[WC] α-LiH2N in I-4, tetragonal, Vac_N^0 defect, 32 atoms per supercell: cell spin magnetic moment = 1 Bohr magnetons, max. atomic spin moment ms = 0.044 Bohr magnetons
[PBE+D3(BJ)] FeOCl-type TiNI, Vac_N^0 defect, 24 atoms per supercell (remark: doubtful): cell spin magnetic moment = 0.099 Bohr magnetons, max. atomic spin moment ms = 0.014 Bohr magnetons
[LAK] Sn3N4 in P31c, neutral N vacancy (site 4 of 4), 28-atom cell (remark: doubtful): cell spin magnetic moment = 0.185 Bohr magnetons, max. atomic spin moment ms = 0.028 Bohr magnetons
[DFT (PBE)] rhombohedral ScInAl2O6 in R3, rhombohedral, Hf_Sc defect, 1 out of 4 (remark: doubtful): cell spin magnetic moment = 0.405 Bohr magnetons, max. atomic spin moment ms = 0.014 Bohr magnetons
[PBE+U] Zn3V2O8 in Cmce, Al substituting for Zn (site 1 of 2), 1 in 6: cell spin magnetic moment = 1 Bohr magnetons, max. atomic spin moment ms = 0.328 Bohr magnetons
[r2SCAN meta-GGA] Sc2In2GaN5 in Cm, neutral N vacancy (site 2 of 5), 30-atom cell: cell spin magnetic moment = 1 Bohr magnetons, max. atomic spin moment ms = 0.066 Bohr magnetons
[DFT (PBEsol)] orthorhombic Sc3InN4 in Pmmm, orthorhombic, Vac_In^0 defect, 32 atoms per supercell (remark: doubtful: the moment doesn't fit the electron count, so bands are partly filled on this k-mesh): cell spin magnetic moment = 2.097 Bohr magnetons, max. atomic spin moment ms = 0.161 Bohr magnetons
[r2SCAN+rVV10] pyrochlore Y2Hf2O7 in Fd-3m, Bi substituting for Hf, 1 in 8: cell spin magnetic moment = 1 Bohr magnetons, max. atomic spin moment ms = 0.164 Bohr magnetons
[r2SCAN meta-GGA] monoclinic Cd2SeSO8 in Pm, monoclinic, Ag_Cd defect (site 2 of 2), 1 out of 4 (remark: doubtful): cell spin magnetic moment = 1 Bohr magnetons
[r2SCAN+D3(BJ)] CdI2-type MgBr2, S_Br defect, -0.5% biaxial strain in the (0001) plane, 1/18 doping: cell spin magnetic moment = 1 Bohr magnetons, max. atomic spin moment ms = 0.490 Bohr magnetons
[DFT (PBE)] monoclinic YTaO4 in C2/m, monoclinic, Hf_Ta defect, 25% Hf-doped: cell spin magnetic moment = 1 Bohr magnetons, max. atomic spin moment ms = 0.357 Bohr magnetons
[DFT (PBE)] scheelite LaNbO4, Sn_Nb defect, 1 out of 4: cell spin magnetic moment = 1 Bohr magnetons, max. atomic spin moment ms = 0.111 Bohr magnetons
[DFT (PBE)] monoclinic Sc3Zn2InO8 in Cm, monoclinic, Vac_Zn^0 defect (site 1 of 2), 28 atoms per supercell: cell spin magnetic moment = 2 Bohr magnetons, max. atomic spin moment ms = 0.572 Bohr magnetons
[DFT (PBEsol)] SrAu2O4 in I41/a, neutral Au vacancy, 28-atom cell: cell spin magnetic moment = 3 Bohr magnetons, max. atomic spin moment ms = 0.410 Bohr magnetons
[HSE06 hybrid DFT] LiCo2O4 in P2/m, Fe substituting for Co (site 2 of 2), 25% Fe: cell spin magnetic moment = 3 Bohr magnetons, max. atomic spin moment ms = 2.889 Bohr magnetons
[DFT (PBE)] BN, Se substituting for N in a sheet, 1 in 16: cell spin magnetic moment = 1 Bohr magnetons, max. atomic spin moment ms = 0.050 Bohr magnetons